Ba6Br2SSe3 [C2/m, monoclinic] by r2SCAN+rVV10 -> shortest Ba–S bond length 3.20 Å, shortest Ba–Se bond length 3.20 Å, shortest Ba–Br bond length 3.35 Å
FeSi2Ti6 [P-62m, hexagonal] by r²SCAN -> shortest Ti–Fe bond length 2.38 Å, shortest Ti–Si bond length 2.67 Å
C20H14ClNO4 [P-1, triclinic] by r2SCAN+rVV10 -> shortest C–H bond length 1.08 Å, shortest C–O bond length 1.21 Å, shortest C–N bond length 1.36 Å, shortest C–C bond length 1.38 Å, shortest C–Cl bond length 1.74 Å
BaO4SnSr [Cmcm, orthorhombic] by r²SCAN -> shortest Sn–O bond length 2.05 Å, shortest Sr–O bond length 2.52 Å, shortest Ba–O bond length 2.53 Å
C14H15FN4O4 [P-1, triclinic] by r2SCAN+rVV10 -> shortest H–N bond length 1.01 Å, shortest C–H bond length 1.08 Å, shortest C–O bond length 1.23 Å, shortest C–N bond length 1.33 Å, shortest C–C bond length 1.35 Å, shortest C–F bond length 1.35 Å
Cl6CrHgNa [P-31c, trigonal] by r2SCAN+U+rVV10 -> shortest Cr–Cl bond length 2.36 Å, shortest Hg–Cl bond length 2.67 Å, shortest Na–Cl bond length 2.79 Å
Ce2N2NpSe2 [C2/m, monoclinic] by r²SCAN -> shortest Np–N bond length 2.09 Å, shortest Ce–N bond length 2.41 Å, shortest Np–Se bond length 2.93 Å
BaGeSe3 [C2/m] by r2SCAN+rVV10 -> shortest Ge–Se bond length 2.30 Å, shortest Ba–Se bond length 3.34 Å
At4Rb3Tl [I4/mmm, tetragonal] by r2SCAN+rVV10 -> shortest Tl–At bond length 3.58 Å, shortest Rb–At bond length 3.68 Å
AcLi3S6Y2 [C2/m, monoclinic] by r²SCAN -> shortest Li–S bond length 2.56 Å, shortest Y–S bond length 2.75 Å, shortest Ac–S bond length 2.95 Å
MgAgSb [F-43m] by r²SCAN -> shortest Ag–Sb bond length 2.88 Å, shortest Mg–Sb bond length 2.88 Å
CaCuPtSi2 [I-4m2, tetragonal] by r²SCAN -> shortest Si–Si bond length 2.39 Å, shortest Cu–Si bond length 2.42 Å, shortest Pt–Si bond length 2.42 Å, shortest Ca–Si bond length 3.15 Å
CuRh5 [P4/mmm, tetragonal] by r²SCAN -> shortest Rh–Cu bond length 2.62 Å, shortest Rh–Rh bond length 2.66 Å
Mo4Nb5Ni [P4/mmm, tetragonal] by r²SCAN -> shortest Nb–Ni bond length 2.72 Å, shortest Nb–Mo bond length 2.74 Å
Sc3Se2Si [Immm, orthorhombic] by r²SCAN -> shortest Sc–Si bond length 2.66 Å, shortest Sc–Se bond length 2.73 Å
F4FrI [I4/mcm, tetragonal] by r²SCAN -> shortest I–F bond length 2.04 Å, shortest Fr–F bond length 3.15 Å
Mn2O9RhSr3 [P-3m1, trigonal] by r2SCAN+U -> shortest Mn–O bond length 1.91 Å, shortest Rh–O bond length 1.97 Å, shortest Sr–O bond length 2.72 Å
Al6HfTa [P4/mmm, tetragonal] by r²SCAN -> shortest Al–Al bond length 2.74 Å, shortest Hf–Al bond length 2.74 Å, shortest Ta–Al bond length 2.74 Å
MnFeGe [P-3m1] by r²SCAN -> shortest Fe–Ge bond length 2.41 Å, shortest Mn–Fe bond length 2.62 Å, shortest Mn–Mn bond length 2.66 Å
AlNiTi [Amm2, orthorhombic] by r²SCAN -> shortest Ni–Ni bond length 2.37 Å, shortest Ni–Al bond length 2.38 Å, shortest Ti–Ni bond length 2.69 Å, shortest Ti–Ti bond length 2.73 Å
Cl6Cs2Rb3Tl [C2/m, monoclinic] by r2SCAN+rVV10 -> shortest Rb–Cl bond length 3.23 Å, shortest Tl–Cl bond length 3.27 Å, shortest Cs–Cl bond length 3.38 Å
C32H32N2O4Zn [C2, monoclinic] by r2SCAN+rVV10 -> shortest H–C bond length 1.08 Å, shortest N–C bond length 1.29 Å, shortest C–O bond length 1.30 Å, shortest C–C bond length 1.38 Å, shortest Zn–O bond length 1.93 Å
NiSbSm [F-43m, cubic] by r²SCAN -> shortest Ni–Sb bond length 2.78 Å, shortest Sm–Ni bond length 2.78 Å
NiP2SrW [I-4m2, tetragonal] by r²SCAN -> shortest Ni–P bond length 2.34 Å, shortest W–P bond length 2.34 Å, shortest Sr–P bond length 3.28 Å
CaF9K3Zn2 [P-3m1, trigonal] by r²SCAN -> shortest Zn–F bond length 2.00 Å, shortest Ca–F bond length 2.20 Å, shortest K–F bond length 2.87 Å
Cl2HfI4Tl2 [C2/m, monoclinic] by r2SCAN+rVV10 -> shortest Hf–Cl bond length 2.41 Å, shortest Hf–I bond length 2.85 Å, shortest Tl–Cl bond length 3.34 Å
Ni5Pd3 [P4/mmm, tetragonal] by r²SCAN -> shortest Ni–Ni bond length 2.43 Å, shortest Ni–Pd bond length 2.60 Å, shortest Pd–Pd bond length 2.63 Å
AgRbS4 [P2_12_12_1, orthorhombic] by r2SCAN+rVV10 -> shortest S–S bond length 2.05 Å, shortest Ag–S bond length 2.51 Å, shortest Rb–S bond length 3.33 Å
Ta4W3 [I4/mmm, tetragonal] by r²SCAN -> shortest W–W bond length 2.75 Å, shortest Ta–W bond length 2.78 Å
IO6RhTl [P312, trigonal] by r²SCAN -> shortest I–O bond length 1.93 Å, shortest Rh–O bond length 2.01 Å, shortest Tl–O bond length 2.50 Å
Na2AgMnBr6 [P1] by r2SCAN+U+rVV10 -> shortest Mn–Br bond length 2.58 Å, shortest Ag–Br bond length 2.70 Å, shortest Na–Br bond length 2.88 Å
La3PtSb [Pnma, orthorhombic] by r2SCAN+rVV10 -> shortest La–Pt bond length 2.95 Å, shortest La–Sb bond length 3.20 Å